Calculated properties

At the transition-state theory on r2SCAN+rVV10 level, the etch step *NH + HF(g) → F (on 1 Ga) + *NH-H (HF splitting its H-F bond; once the site has reacted with 1 HF) on bare (10-10) surface of GaN (0.99 nm² cell) (remark: not checked against measurements; a higher saddle may lie on the way) shows a log10 of the rate of crossing the barrier in s⁻¹ (from the gas at 1 Torr, per free site, 600 °C) of 4.6, a log10 of the rate constant of crossing the barrier in s⁻¹ (from the adsorbed state, 25 °C) of -2.3, a log10 of the rate constant of crossing the barrier in s⁻¹ (from the adsorbed state, 250 °C) of 4.3 and a log10 of the rate constant of crossing the barrier in s⁻¹ (from the adsorbed state, 600 °C) of 7.9.
At the LAK on r2SCAN geometries level, an O atom (bonded to 1 Ga and 3 Zn; 3.52 Å from the defect) at an O vacancy holding one H (charge +1; as H on metal; the missing O was bonded to 1 Ga and 2 Zn; nearest metals Ga at 1.9 Å, Zn at 2.0 Å, Zn at 2.6 Å, Zn at 2.8 Å and Zn at 2.9 Å) in amorphous gallium-zinc oxide (1:5 Ga:Zn) (remark: such values missed their lab check; a learned potential made the glass; includes a lasting rearrangement of the glass) shows a quadrupole coupling C_Q of ¹⁷O of -3.07 MHz.
According to transition-state theory on rev-vdW-DF2//r2SCAN+rVV10, the reaction O-H* + Ru(EtCp)2 → O-Ru(EtCp)* + EtCpH (Ru(EtCp)2 = bis(ethylcyclopentadienyl)ruthenium) at a full inhibitor layer of pyridine (bound by pyridine + H* → C5H6N*; 1.4 per nm²), less one molecule per cell, on a-TiO$_{2}$ with a surface OH coverage of 4.1 per nm² (1.46 nm² cell, gas at 10 Pa) (remark: not checked against measurements; one patch of a glass that a learned potential made; with estimated vibrations) has a Arrhenius activation energy of the reaction from the adsorbed state (250 °C) of 1.69 eV, a log10 of the rate constant of the reaction from the adsorbed state in s⁻¹ (250 °C) of -3.3, a log10 of the reverse rate constant in s⁻¹ (250 °C) of 8.0, a Arrhenius activation energy of desorption of the gaseous product (250 °C) of 0.72 eV, a log10 of the rate constant of desorption of the gaseous product in s⁻¹ (250 °C) of 11.3 and a log10 of the reaction probability per collision (250 °C) of -14.9.
At the r2SCAN+rVV10 level, HexSH adsorbed on Si(100)-(2×1), with one H on each dimer atom (coverage 0.85 per nm², intact) shows a net Bader charge on the adsorbate of -0.01 e and a vacuum level shift on adsorption of -0.43 eV.
At the r2SCAN on r2SCAN+rVV10 geometries level, a C atom (in C4H12N2Ti; bonded to 3 H and N; one of 4 alike) of the adsorbed product of the step Ti(NMe2)3* → Ti(NMe2)2* + NMe2* (earlier: Ti(NMe2)4 dissociates at its bond to NMe2) on bare Ru(0001) (coverage 0.99 per nm²) (remark: the product may have lower forms) shows a Bader charge of C (ground state) of 0.30 e, a Bader charge of C (with the core hole, counting its charge) of -0.80 e, an adsorbate's gain of Bader electrons with the core hole (which overstates the charge transfer) of 0.63 and a range of the initial-state C 1s shifts over the like atoms (highest less lowest) of 0.23 eV.
At the RPBE ΔSCF on r2SCAN+rVV10 geometries level, an In atom (in CH3In; bonded to C, and to 2 Ni and 2 Si of the surface) of reacted InMe3 (split into CH3In (on Ni and Si) and 2 × CH3 (on Si)) on bare NiSi(010), in the setting Pnma, whose b is the shortest axis (coverage 0.89 per nm²) (remark: its lab check passed, but had no case like this; the thin slab distorts; the surface is metastable, as it has a lower form; its calibration, in a metal, may not carry over; other products may be lower) shows a core-level In 3d5/2 binding energy (from the Fermi level, calibrated to one measured line) of 443.87 eV.
At the DFT-r2SCAN level, the 12 non-hydroxyl O atoms (those within 4 Å of the defect) at interstitial H (charge +1; as a hydroxyl; nearest metals In at 2.8 Å, Ga at 2.9 Å, In at 2.9 Å, In at 3.1 Å and In at 3.1 Å) in amorphous indium-gallium oxide (3:1 In:Ga) (remark: not checked against measurements; a learned potential made the glass; includes a lasting rearrangement of the glass; without the cell's charged background, about 0.2 eV higher per unit of positive charge) shows a mean initial-state O 1s binding-energy shift (relative to the same atoms without the defect) of -0.01 eV.
At the r2SCAN+rVV10 level, a slab model of the antipolar orthorhombic Pbca ZrO$_{2}$ (001) surface (free-standing, 6 cation layers) (indexed on a 10.1 × 5.3 × 5.1 Å cell, with 5 H2O taken up on each face per 53 Å² cell) (remark: not checked against measurements; some molecules are loosely bound and turn easily; sensitive to the arrangement of H) shows a spacing between cation layers 1 and 2 (counted from the face with the higher vacuum level) of 2.558 Å, a spacing between cation layers 2 and 3 (counted from the face with the higher vacuum level) of 2.539 Å, a spacing between cation layers 3 and 4 (counted from the face with the higher vacuum level) of 2.542 Å, a spacing between cation layers 4 and 5 (counted from the face with the higher vacuum level) of 2.537 Å and a spacing between cation layers 5 and 6 (counted from the face with the higher vacuum level) of 2.539 Å.
At the r2SCAN+rVV10 level, the reaction Mg(C5H5)2(g) + NH2* → NH(MgC5H5)* + C5H6(g) (exchange with a surface group; the two bonds swap partners) at a surface Ga atom on otherwise H-covered Al0.25Ga0.75N(0001) (H on three top atoms in four, a neighbouring Ga bears H, 1.04 nm² cell) (remark: one random arrangement of the alloy; the saddle covers only a later part of the step; the surface rearranged as it relaxed) shows a zero-point correction to the activation barrier (from the start of the path) of -0.18 eV and a zero-point correction to the transition-state energy (relative to the separated reactants) of -0.17 eV.
At the r2SCAN ΔSCF on r2SCAN+rVV10 geometries level, a Si atom (bonded to N and 3 C; one of 2 alike) of intact adsorbed SiMe3(NHSiMe3) on bare cubic TaN(100), distorted (coverage 0.65 per nm²) (remark: its lab check passed, but had no case like this; the thin slab distorts; the surface is metastable, as it has a lower form; the slab is probably too thin, so it may be 0.4 eV off; at best metastable, as a reacted form is lower; the hole is probably overscreened in this small cell) shows a core-level Si 2p3/2 binding energy (from the Fermi level, calibrated to one measured line) of 102.52 eV.
According to DD-RSH-CAM, the Al interstitial (Al$_{\mathrm{i}}$) in ferroelectric LiNbO$_{3}$ (remark: a lower state may be missing; the guest may have taken a host atom's site; this method missed its lab check on levels) has an emission width at 300 K (hole capture at charge +2) of 0.67 eV.
At the r2SCAN+rVV10 level, Co substituting for Si at the coincidence interface of B20 CoSi(001) with two sheets of graphene (most stable site, one antisite atom per 0.77 nm², matched at 4:15 surface cells, rotated by 15°, graphene strained by 0.8% and -3%) (remark: an idealized interface, with no sites tried inside the graphene; the host has moments that may be an artifact; the interface was relaxed in a higher electronic state) shows a shortest Co-Co distance from the antisite atom of 2.28 Å, a shortest Co-Si distance from the antisite atom of 2.58 Å, a Bader charge of the Co antisite atom of 0.20 e, a Hirshfeld magnetic moment of the Co antisite atom of 1.88 μB and a Voronoi volume of the Co antisite atom of 13.3 Å³.
According to RPBE//rev-vdW-DF2, *CH$_{2}$NHC → *CHNHC + *H over Ir(111) has an activation barrier from the adsorbed reactant of 0.75 eV.
According to PBEsol ΔSCF on r2SCAN+rVV10 geometries, a Ni atom (bonded to 4 C, and to Al and 2 Ru of the surface) of intact adsorbed NiCp2 on bare RuAl(110) surface (coverage 1.00 per nm²) (remark: not checked against measurements; partly dissociated, with a bond stretched by over 18%; less sure for a transition metal in a compound) has a core-level Ni 2p3/2 binding-energy shift (relative to Ni bonded to 4 C in gaseous Ni(CO)4, after adding the adsorbate-free surface's work function) of -4.56 eV.
According to rev-vdW-DF2, cyclo-[CH$_{2}$CH$_{2}$CH$_{2}$CH$_{2}$CH] on Si-terminated NbSi$_{2}$(10-12) has a shortest bond from adsorbate C to surface Si of 1.94 Å, a shortest bond from adsorbate C to surface Nb of 2.71 Å, a shortest bond from adsorbate H to surface Nb of 2.12 Å and a longest C-C bond length within the adsorbate of 1.56 Å.
At the r2SCAN+rVV10 level, an orthorhombic (Pca2_1) Hf$_{0.5}$Zr$_{0.5}$O$_{2}$(111) ferroelectric capacitor with Ru(0001) electrodes at zero bias (6 cation planes thick, ordered alloy, hcp Ru strained to fit the film, abrupt single-domain model, polarization counted from cubic fluorite, polarized from bottom to top, with one added O atom just above cation plane 5 from the bottom (by its place in the cubic fluorite), one per 45 Å², neutral cell, planes counted from the interface that the polarization points away from) (remark: not checked against measurements) shows a mean cation Bader charge in cation plane 1 of 2.57 e, a mean cation Bader charge in cation plane 2 of 2.67 e, a mean cation Bader charge in cation plane 3 of 2.67 e, a mean cation Bader charge in cation plane 4 of 2.67 e, a mean cation Bader charge in cation plane 5 of 2.66 e and a mean cation Bader charge in cation plane 6 of 2.51 e.
According to LAK ΔSCF on r2SCAN geometries, a Ga atom (with a share of the trapped electrons; neighbours O at 1.86, 1.93 and 1.99 Å; nearest metal Zn at 2.39 Å; 4.5 Å from the defect) at an O vacancy holding one H (charge -1; as H on metal; the missing O was bonded to 1 Ga and 2 Zn; nearest metals Zn at 1.6 Å, Zn at 1.9 Å, Ga at 2.0 Å, Zn at 2.9 Å and Ga at 3.3 Å) in a-In–Ga–Zn–O with cation ratio In:Ga:Zn = 1:1:2 (remark: not checked against measurements; a learned potential made the glass; it may ionize in a larger cell; metals trap two of the electrons, and in HSE06 such forms are almost never as stable as charge +1; without the cell's charged background, about 0.2 eV higher per unit of positive charge) has a core-level Ga 2p binding-energy shift (relative to its element's mean in the defect-free film) of -0.78 eV.
According to rev-vdW-DF2, CH$_{2}$C(O)CO on the (111) surface of copper (remark: this method missed its lab check) has a formation energy (against CH4(g), H2O(g) and H2(g)) of 5.35 eV.
According to LAK ΔSCF on r2SCAN geometries, an In atom (with a share of the trapped electrons; neighbours O at 2.18, 2.20, 2.25 and 2.29 Å; nearest metal In at 2.93 Å; 4.2 Å from the defect) at interstitial H (charge -1; as a hydroxyl; nearest metals In at 2.6 Å, In at 2.7 Å, In at 3.0 Å, In at 3.2 Å and In at 3.2 Å) in amorphous In$_{2}$O$_{3}$ (remark: not checked against measurements; a learned potential made the glass; it may ionize in a larger cell; metals trap two of the electrons, and in HSE06 such forms are almost never as stable as charge +1; includes a lasting rearrangement of the glass; without the cell's charged background, about 0.2 eV higher per unit of positive charge) has a core-level In 3d binding-energy shift (relative to its element's mean in the defect-free film) of -0.28 eV.
At the rev-vdW-DF2 level, the reaction CH2NH* → CHNH* + H* on Al-terminated γ-TiAl(110) (remark: this method missed its lab check) shows an activation barrier from the adsorbed reactant of 0.32 eV and an energy of the transition state relative to the gas-phase reactant of -1.32 eV.
According to transition-state theory on rev-vdW-DF2//r2SCAN+rVV10, the reaction MoCl5 → MoCl4* + Cl* at a full inhibitor layer of pivalic acid (bound by tBuCOOH → C5H9O* + O* + ½ H2; 2.6 per nm²), less one molecule per cell, on bare Mo(110) slab (1.54 nm² cell, gas at 10 Pa) (remark: not checked against measurements; an upper limit; its electronic state is in doubt; with estimated vibrations) has a log10 of the net rate per site in s⁻¹, ignoring competing reactions (250 °C) of 4.1, a log10 of the net rate per site in s⁻¹, ignoring competing reactions (400 °C) of 4.1 and a log10 of the net rate per site in s⁻¹, ignoring competing reactions (550 °C) of 4.0.
According to HISS, the Ir interstitial (Ir$_{\mathrm{i}}$) in quartz (SiO$_{2}$) (P3$_{2}$21, #154) (net spin 0 μB at charge -1 and 1 μB at charge -2, in a metastable form at charge -1) has a mass-weighted displacement ΔQ between the charge states (-1/-2) of 5.19 amu^½ Å and a largest displacement of an atom between the charge states (-1/-2) of 0.37 Å.
According to ωB97M-V//r2SCAN+rVV10, the reaction Hf(NEtMe)4 → HfC12H32N4(H)* (in which the surface's O-H bond parts, with what it took from the surface in brackets; Hf(NEtMe)4 = tetrakis(ethylmethylamido)hafnium) at a full inhibitor layer of trimethoxy(propyl)silane (bound by Si(nPr)(OMe)3 + H* → SiC5H13O2* + CH4O; 2.5 per nm²) on a-HfO$_{2}$ with a surface OH coverage of 6.7 per nm² (1.19 nm² cell) (remark: not checked against measurements; an unconfirmed saddle; one patch of a glass that a learned potential made) has a transition-state energy (relative to the separated reactants) of 1.07 eV, an activation barrier (from the adsorbed state) of 1.91 eV and a shift of the transition-state energy by the inhibitor (inhibited less uninhibited surface, each at its best site) of 2.72 eV.
According to transition-state theory on r2SCAN+rVV10 (no better than guessing on published processes), the initial uptake of dicarbonyl(cyclopentadienyl)(ethyl)ruthenium after the inhibitor (dimethylamino)trimethylsilane (100 Pa; a layer with a one-molecule gap in each cell wherever it stays, which leaves SiOCH with none) on bare Ru(0001) versus methylated amorphous SiO$_{2}$ (a model of SiOCH), with 2.8 Si-CH$_{3}$ and 1.4 OH per nm² (precursor at 10 Pa) (remark: this method missed its lab check on sticking probabilities; first steps on ideal surfaces, not a film's selectivity; one patch of a glass that a learned potential made; the slab may have a lower form; this approach missed its lab check on selectivity; uptake on Ru(0001) may be too high) has a log10 of the uptake rate on Ru(0001) over that on SiOCH (150 °C) of 15.0, a log10 of the uptake rate on Ru(0001) over that on SiOCH (250 °C) of 12.3 and a log10 of the uptake rate on Ru(0001) over that on SiOCH (350 °C) of 10.4.
According to transition-state theory on ωB97M(2)//PBE0-D3(BJ), the gas-phase reaction Ge(dmamp)2 + H2O → Ge(OH)(dmamp) + Hdmamp (dmamp: 1-dimethylamino-2-methyl-2-propoxo) (remark: not checked against measurements; the barrier from the reactants' complex may be much higher) has a log10 of the rate per molecule in s⁻¹ under 100 Pa of the co-reactant (200 °C) of -5.3, a log10 of the rate per molecule in s⁻¹ under 100 Pa of the co-reactant (300 °C) of -4.1 and a log10 of the rate per molecule in s⁻¹ under 100 Pa of the co-reactant (400 °C) of -3.2.
According to ωB97X-D3(BJ), the gas-phase reaction CoCp(CO) + Si(OH)(CH3)(OSiH3)2 → CoH(OSi(CH3)(OSiH3)2)Cp(CO) (second reactant: a molecular model of a silanol beside a methyl; surface modeled: a low-k organosilicate) has a Hirshfeld charge on the Co in the first reactant of 0.15 e, a H-O distance (reacting bond in the second reactant) of 0.96 Å and a H-O Mayer bond order (reacting bond in the second reactant) of 0.93.
At the r2SCAN+rVV10 level, polar orthorhombic (Pca21) Hf$_{0.5}$Zr$_{0.5}$O$_{2}$ with Ti on 6.25% of the cation sites ((001) film at -2% biaxial strain, one quasi-random Hf15Zr15Ti2O64 cell, lowest unconstrained path found for polarization reversal in 32 formula units) shows a volume per cation site (at the transition state) of 32.38 Å³ and a calculated band gap (at the transition state) of 3.44 eV.
At the DFT-PBEsol level, the band of the Ge-F stretch of F bonded to Ge (6 modes per cell) on fluorinated rutile GeO2(110), with 5.6 terminal F and 5.6 bridging F per nm² (1.1 nm² cell) (remark: such values missed their lab check in r2SCAN+rVV10) shows a harmonic wavenumber (intensity-weighted mean) of 719 cm-1.
At the rev-vdW-DF2//r2SCAN+rVV10 level, the reaction N-H* + Ru(tmm)(CO)3 → N-Ru(CO)3(tmm·H)* (Ru(tmm)(CO)3 = tricarbonyl(trimethylenemethane)ruthenium) at a full inhibitor layer of 1,2,4-triazole (bound by triazole + NH2* → C2H2N3* + NH3; 3.4 per nm²), less one molecule per cell, on amorphous Si$_{3}$N$_{4}$ with 4.3×10¹⁴ cm⁻² NH$_{2}$ and 4.3×10¹⁴ cm⁻² NH (1.16 nm² cell) (remark: not checked against measurements; its edge-sharing tetrahedra may be unusually reactive; one patch of a glass that a learned potential made; the slab has a lower form) shows a transition-state energy (relative to the separated reactants) of 1.17 eV, an activation barrier (from the adsorbed state) of 1.86 eV, a shift of the transition-state energy by the inhibitor (inhibited less uninhibited surface, each at its best site) of 0.78 eV and a reaction energy (from the separated reactants to the adsorbed products) of 0.47 eV.
At the DFT-r2SCAN level, an Ag-for-Si substitution (Ag$_{\mathrm{Si}}$) in 3C-SiC (remark: the spin is unsure) shows a unpaired electrons (charge 0) of 3, a unpaired electrons (charge -1) of 2, a local moment on the Ag atom (charge 0, in its PAW sphere) of 0.44 μB and a local moment on the Ag atom (charge -1, in its PAW sphere) of 0.33 μB.
At the LAK on r2SCAN geometries level, a Ga atom (bonded to 5 O at 1.83 to 2.08 Å) in amorphous In-Ga oxide (In:Ga = 1:1) (defect-free, quenched sample 3) (remark: such values missed their lab check; a learned potential made the glass) shows a quadrupole coupling C_Q of ⁷¹Ga of -23.8 MHz.
According to DFT-HSE06, an adatom of In on free-standing monolayer 1T-SnS2 (remark: depends on the cell's size; not checked against measurements) has a formation energy when neutral (from solid In) of 0.36 eV.